Simulation summary

At the DFT (PBEsol) level, a neutral Ga vacancy in Sc2InGaO6 (R3) (40-atom cell) shows a M_tot per cell of 2.999 μ_B and a maximum spin magnetic moment on a single atom of 0.377 μ_B.

At the DFT (r2SCAN) level, a Cl_{O} center in TiO2 (Fd-3m) (1 in 16) shows a M_tot per cell of 1 μ_B and a maximum spin magnetic moment on a single atom of 0.322 μ_B.

At the DFT (PBEsol) level, an Au_{Cd} center in rock-salt CdS (1 in 16) (remark: doubtful: the moment doesn't fit the electron count, so bands are partly filled on this k-mesh) shows a M_tot per cell of 0.852 μ_B and a maximum spin magnetic moment on a single atom of 0.211 μ_B.

According to PBE+D4, a N_{O} center (next to 3 Mg and 3 Zn) in Mg2ZnO3 (P-3m1) (1 in 12) has a M_tot per cell of 1 μ_B and a maximum spin magnetic moment on a single atom of 0.639 μ_B.

At the PBE+D3(BJ) level, a neutral Vac_{Si} center in Ge3Si3N8 (R-3m) (28-atom cell) (remark: doubtful: the moment doesn't fit the electron count, so bands are partly filled on this k-mesh) shows a M_tot per cell of 1.393 μ_B and a maximum spin magnetic moment on a single atom of 0.208 μ_B.

According to r2SCAN0, an As_{Se} center (site 1 of 2) in Zn3SSe2 (P3m1) (1 in 8) (remark: doubtful) has a M_tot per cell of 0.000 μ_B and a maximum spin magnetic moment on a single atom of 0.000 μ_B.

According to PBE+D3, a neutral Vac_{F} center in Rb2SnF6 (P-3) (27-atom cell) has a M_tot per cell of 1 μ_B and a maximum spin magnetic moment on a single atom of 0.401 μ_B.

According to WC, a Sb_{Ti} center (site 3 of 3) in HfTi3O8 (Cm) (16.7% Sb) (remark: doubtful: the moment doesn't fit the electron count, so bands are partly filled on this k-mesh) has a M_tot per cell of 0.833 μ_B and a maximum spin magnetic moment on a single atom of 0.142 μ_B.

At the PW91 level, a Nb_{Hf} center (next to 1 S and 5 Se) in a sheet of Hf2ZrS2Se4 (1 in 6) (remark: doubtful) shows a M_tot per cell of 1 μ_B and a maximum spin magnetic moment on a single atom of 0.429 μ_B.

At the DFT (PBE) level, an As_{S} center in KYS2 (R-3m) (7.14% As) shows a M_tot per cell of 0.999 μ_B and a maximum spin magnetic moment on a single atom of 0.293 μ_B.

At the PBE+D4 level, a neutral Vac_{Al} center (site 1 of 4) in InGa3Al2P2As4 (P1) (24-atom cell) (remark: doubtful) shows a M_tot per cell of 0.499 μ_B and a maximum spin magnetic moment on a single atom of 0.065 μ_B.

At the PW91 level, a neutral Vac_{Pb} center in a sheet of PbSiCTe (36-atom cell) (remark: doubtful: the moment doesn't fit the electron count, so bands are partly filled on this k-mesh) shows a M_tot per cell of 0.500 μ_B and a maximum spin magnetic moment on a single atom of 0.046 μ_B.

According to DFT (PBEsol), a C_{N} center (site 2 of 2) in wurtzite-derived MgGeN2 (6.25% C) has a M_tot per cell of 1 μ_B and a maximum spin magnetic moment on a single atom of 0.538 μ_B.

According to DFT (PBEsol), a S_{Br} center in K4Br3Cl (Im-3m) (1 in 12) has a M_tot per cell of 1 μ_B.

At the vdW-DF-C09 level, N substituting for O (next to 1 Hf and 2 Zr) in HfZr2TiO8 (Cmmm) (1 in 16) shows a M_tot per cell of 1 μ_B and a maximum spin magnetic moment on a single atom of 0.611 μ_B.

At the DFT (PBE) level, a Zn_{Ga} center in GaAl3In2N6 (P3m1) (1 in 4) (remark: doubtful) shows a M_tot per cell of 0.246 μ_B and a maximum spin magnetic moment on a single atom of 0.028 μ_B.

At the vdW-DF2 level, a Sb_{Te} center (next to 1 Cd and 3 Hg) in Be2Cd2HgTe5 (Cm) (1 in 15) (remark: doubtful: the moment doesn't fit the electron count, so bands are partly filled on this k-mesh) shows a M_tot per cell of 0.554 μ_B and a maximum spin magnetic moment on a single atom of 0.140 μ_B.

According to PBE+D3(BJ), a Cd_{Al} center (site 4 of 4) in Al4Se3S (P3m1) (1 in 16) (remark: doubtful: the moment doesn't fit the electron count, so bands are partly filled on this k-mesh) has a M_tot per cell of 0.556 μ_B and a maximum spin magnetic moment on a single atom of 0.027 μ_B.

At the PBE+rVV10L level, a neutral Vac_{Sb} center in a sheet of BiSbTe3 (20-atom cell) (remark: doubtful: the moment doesn't fit the electron count, so bands are partly filled on this k-mesh) shows a M_tot per cell of 0.679 μ_B and a maximum spin magnetic moment on a single atom of 0.063 μ_B.

According to hybrid DFT (HSE06), a Sb_{Se} center (site 1 of 4) in Mo4Se4TeS3 (Cm) (1 in 8) (remark: doubtful) has a M_tot per cell of 0.500 μ_B and a maximum spin magnetic moment on a single atom of 0.080 μ_B.

At the DFT (PBEsol) level, a neutral Br vacancy in rock-salt LiBr (Fm-3m) (54-atom cell) shows a M_tot per cell of 1.001 μ_B and a maximum spin magnetic moment on a single atom of 0.008 μ_B.

According to DFT (PBE), a Sb_{Si} center (site 2 of 2) in HfZrSi2O8 (I-4m2) (25% Sb) (remark: doubtful) has a M_tot per cell of 0.500 μ_B and a maximum spin magnetic moment on a single atom of 0.109 μ_B.

At the DFT (LDA) level, a N_{O} center (site 2 of 8) in CdZnO2 (P3m1) (12.5% N) (remark: doubtful) shows a M_tot per cell of 0.220 μ_B and a maximum spin magnetic moment on a single atom of 0.038 μ_B.

According to PBEsol+U, a N_{C} center (site 4 of 5) in TiSi4C5 (R3m) (6.67% N) (remark: doubtful) has a M_tot per cell of 1 μ_B and a maximum spin magnetic moment on a single atom of 0.180 μ_B.